DFT results

FeIr₃ [#221], (111) surface plane, FeIr₃-terminated, with FeIr₃ beneath by DFT-r2SCAN => outward relaxation of surface Ir atoms relative to the slab center -0.05 Å, outward relaxation of surface Fe atoms relative to the slab center -0.07 Å
C₄H₇N₈NaO₃ [#2], (001) surface plane, O-terminated, with NaH beneath by r2SCAN+rVV10 => outward relaxation of surface O atoms relative to the slab center -0.06 Å
cinnabar (HgS) [P3221], (10-10) surface, ending in half a plane of S over Hg by r2SCAN+rVV10 => outward relaxation of surface S atoms relative to the slab center 0.08 Å
B19 MoIr [Pmma], (101) surface, ending in Mo over Ir by DFT-r2SCAN => outward relaxation of surface Mo atoms relative to the slab center -0.25 Å
Ba₂RhO₄ [#139], (001) surface plane, O-terminated, with Ba beneath by DFT-r2SCAN => outward relaxation of surface O atoms relative to the slab center -0.02 Å
YAlC [#63], (001) surface plane, YAlC-terminated, with YAlC beneath by r2SCAN+rVV10 => outward relaxation of surface Y atoms relative to the slab center -0.01 Å, outward relaxation of surface Al atoms relative to the slab center -0.05 Å, outward relaxation of surface C atoms relative to the slab center -0.03 Å
Ag2HgSnTe4 [I-42m], (001) surface, ending in half a plane of Ag over 2 Te by r2SCAN+rVV10 => outward relaxation of surface Ag atoms relative to the slab center -1.41 Å
Ba₆Os₂ON₆ [#148], (10-11) surface plane, N-terminated, with Ba and OsN beneath by DFT-r2SCAN => outward relaxation of surface N atoms relative to the slab center -0.38 Å
cubic NiP2 [Pa-3], (110) surface, ending in P over Ni2P2 by DFT-r2SCAN => outward relaxation of surface P atoms relative to the slab center -0.03 Å
cubic K2SiF6 [Fm-3m], (110) surface, ending in 2 F over K2SiF2 by DFT-r2SCAN => outward relaxation of surface F atoms relative to the slab center -0.12 Å
HfNb₂C₃ [#164], (10-12) surface plane, HfNb₂C₃-terminated, with HfNb₂C₃ beneath by DFT-r2SCAN => outward relaxation of surface Nb atoms relative to the slab center -0.16 Å, outward relaxation of surface C atoms relative to the slab center 0.02 Å, outward relaxation of surface Hf atoms relative to the slab center -0.04 Å
Sn₄P₃ [#166], (10-14) surface plane, Sn-terminated, with P beneath by DFT-r2SCAN => outward relaxation of surface Sn atoms relative to the slab center -0.30 Å